Computed values

At the HSE06 level, Y_Al in rhombohedral perovskite LaAlO3 (remark: r2SCAN misplaces the host's 4f levels; the host's gap may be too narrow) shows a (+1/0) donor level above the valence band of 0.32 eV and a (+1/0) donor level below the conduction band of 5.16 eV.